Computed values

At the r²SCAN level, MgMn2F6 (R-3) shows a CBM effective mass of 0.58 m_0.
At the rVV10 level, a freestanding sheet of alpha-ZrNCl (Pmmn) (2 monolayers) shows a CBM effective mass of 0.37 m_0.
According to GGA-PBEsol, LiCd2GaSe3S (Cm) has a CBM effective mass of 0.15 m_0.
At the GGA-PBEsol level, BaSr2Lu4O9 (barium strontium lutetium oxide) (R3) shows a CBM effective mass of 0.39 m_0.
At the LDA (VWN) level, MgCd3Te2Se2 (Cmm2) shows a CBM effective mass of 0.07 m_0.
At the r²SCAN+rVV10 level, Nb3VO10 (Pm) (remark: doubtful) shows a CBM effective mass of 1.27 m_0.
At the r²SCAN+rVV10 level, MnCr2O8 (manganese chromium oxide) (P-3) (remark: doubtful) shows a CBM effective mass of 2.78 m_0.
According to GGA-PBEsol, Y3GaAl3N7 (Cm) has a CBM effective mass of 0.29 m_0.
According to r²SCAN, Cd2Ga8P8SeS (Pm) has a CBM effective mass of 0.16 m_0.
According to HSE, Zn4SSeTe2 (I-42m) has a CBM effective mass of 0.16 m_0.
At the HISS+SOC level, Pb4SnS4Se (Imm2) (remark: doubtful: the gap is so narrow that the bands may be inverted) shows a CBM effective mass of 0.08 m_0.
According to r²SCAN, MgZnIn2Si2N6 (P1) has a CBM effective mass of 0.27 m_0.
At the r²SCAN+D3(BJ) level, Al3GaBP5 (Cm) shows a CBM effective mass of 0.35 m_0.
According to r²SCAN+D3(BJ), CdSnZnO3 (cadmium tin zinc oxide) (P21/m) has a CBM effective mass of 0.40 m_0.
At the r²SCAN+D3(BJ) level, a freestanding sheet of Bi5SbS4Te5 (Cm) (2 monolayers) shows a CBM effective mass of 0.15 m_0.
According to rev-vdW-DF2, HfNAt (Pmmn) has a CBM effective mass of 0.38 m_0.